Computed values

In the lab, ZrSiTe (P4/nmm) shows a density of 6.309 g/cm³ (tetragonal, X-ray density from lattice parameters). According to DFT (PBE), ZrSiTe (space group P4/nmm) has a density ρ of 5.86 g/cm^3, a formation energy with respect to competing phases of -37 meV per atom, an E_coh per atom of 5.21 eV atom⁻¹ and a DOS at the Fermi level of 0.25 per eV per atom.

According to r2SCAN+rVV10, La₂TeS₂ (space group Immm) has a density ρ of 4.36 g/cm^3, a formation energy with respect to competing phases of 105 meV per atom and an E_coh per atom of 5.65 eV atom⁻¹.

At the DFT (r2SCAN) level, NdRhSi (space group P2₁3) shows a density ρ of 7.27 g/cm^3, a formation energy with respect to competing phases of 3 meV per atom and a DOS at the Fermi level of 0.28 per eV per atom.

At the r2SCAN+rVV10 level, DyZrSb (space group I4/mmm) shows a density ρ of 8.32 g/cm^3, a formation energy with respect to competing phases of -21 meV per atom and a DOS at the Fermi level of 0.93 per eV per atom.

In experiments on Pt3Al (phase not stated), the density is 17.453 g/cm³ (X-ray). According to DFT (r2SCAN), Pt₃Al (space group Fm3̄m) has a density ρ of 16.83 g/cm^3, a formation energy with respect to competing phases of 245 meV per atom, an E_coh per atom of 5.65 eV atom⁻¹ and a DOS at the Fermi level of 0.48 per eV per atom.

In the lab, Ca(OH)2 (P-3m1) shows a cohesive energy of 2097.9 kJ/mol (298.15 K, enthalpy of atomisation at 298 K). In the lab, Ca(OH)2 (phase not stated) shows a density of 2.24 g/cm³ (hexagonal). At the r2SCAN+rVV10 level, calcium hydroxide (space group Pnma) shows a density ρ of 2.54 g/cm^3 and an E_coh per atom of 4.56 eV atom⁻¹.

According to DFT (r2SCAN), KBBr4 (space group P4/nbm) has a density ρ of 3.21 g/cm^3, a formation energy with respect to competing phases of 61 meV per atom and an E_coh per atom of 3.07 eV atom⁻¹.

At the r2SCAN+rVV10 level, PdPbGe₇As (space group P3m1) shows a density ρ of 6.52 g/cm^3, an E_coh per atom of 3.87 eV atom⁻¹ and a DOS at the Fermi level of 0.125 per eV per atom.

At the DFT (r2SCAN) level, VCrSi4 (space group P6422) shows a density ρ of 4.93 g/cm^3, a formation energy with respect to competing phases of 20 meV per atom, an E_coh per atom of 4.82 eV atom⁻¹ and a DOS at the Fermi level of 0.30 per eV per atom.

According to r2SCAN+rVV10, 2H delafossite silver aluminate has a density ρ of 6.35 g/cm^3, a formation energy with respect to competing phases of -60 meV per atom and an E_coh per atom of 5.38 eV atom⁻¹.

According to r2SCAN+rVV10, TlYO₂Br₂ (space group Pmmn) has a density ρ of 5.74 g/cm^3, a formation energy with respect to competing phases of 84 meV per atom and an E_coh per atom of 4.48 eV atom⁻¹.

At the DFT (r2SCAN) level, ReRu₃Si₂ (space group P4/mmm) shows a density ρ of 11.72 g/cm^3, an E_coh per atom of 6.40 eV atom⁻¹ and a DOS at the Fermi level of 0.352 per eV per atom.